[MS-PBEl] tetragonal AuInGeO4 (space group I-4, tetragonal), on the lattice of AgInGeO4: electronic DOS in a window of about ±0.2 eV centered on the Fermi energy = 0.413 states/eV per atom
[r2SCAN meta-GGA] TaNb3Mo4 (space group Pmmm), +1.6% uniaxial strain along [010]: electronic DOS in a window of about ±0.2 eV centered on the Fermi energy = 0.603 states/eV per atom, strain energy per atom = 2.532 meV/atom, uniaxial tensile stress (negative in compression) = 2.828 GPa
[DFT (PBEsol)] cubic HfRuRhGa (space group F-43m, cubic), +3% biaxial strain in the (001) plane: electronic DOS in a window of about ±0.2 eV centered on the Fermi energy = 0.139 states/eV per atom, strain energy per atom = 30.16 meV/atom, direction-averaged in-plane stress σ_ip (positive for tension) = 10.48 GPa
[r2SCAN meta-GGA] orthorhombic Ag2PdSn (space group Amm2, orthorhombic), on the lattice of Ag2InSn: electronic DOS in a window of about ±0.2 eV centered on the Fermi energy = 0.325 states/eV per atom, mean Fermi velocity ⟨v_F⟩ = 6.326 10⁵ m/s
[DFT (PBEsol)] tetragonal NbCo3Al2 (space group P4/mmm, tetragonal), at 5 GPa: electronic DOS in a window of about ±0.2 eV centered on the Fermi energy = 0.502 states/eV per atom
[vdW-DF-C09] orthorhombic lanthanum nickel dicarbide (space group Amm2, orthorhombic): electronic DOS in a window of about ±0.2 eV centered on the Fermi energy = 0.524 states/eV per atom, mean Fermi velocity ⟨v_F⟩ = 2.916 10⁵ m/s
[AM05] Pt2Si (space group I4/mmm): electronic DOS in a window of about ±0.2 eV centered on the Fermi energy = 0.249 states/eV per atom, mean Fermi velocity ⟨v_F⟩ = 10.48 10⁵ m/s
[DFT (PBEsol)] rhombohedral Ir2NiAu2 (space group R-3m, rhombohedral): electronic DOS in a window of about ±0.2 eV centered on the Fermi energy = 1.025 states/eV per atom, G_H = 94.82 GPa, E_Hill = 252.3 GPa, second-order elastic constant C11 = 418.0 GPa, second-order elastic constant C12 = 188.9 GPa, second-order elastic constant C13 = 164.4 GPa
[WC] tetragonal Rh5Cu (space group P4/mmm, tetragonal): electronic DOS in a window of about ±0.2 eV centered on the Fermi energy = 1.333 states/eV per atom
[HSE06 hybrid DFT] tetragonal La3Zn2Al (space group P4/mmm, tetragonal): electronic DOS in a window of about ±0.2 eV centered on the Fermi energy = 0.882 states/eV per atom
[WC] orthorhombic La2Pd2Ge (space group Immm, orthorhombic): electronic DOS in a window of about ±0.2 eV centered on the Fermi energy = 0.385 states/eV per atom
[WC] cubic Ca3InO (space group Pm-3m, cubic): electronic DOS in a window of about ±0.2 eV centered on the Fermi energy = 0.716 states/eV per atom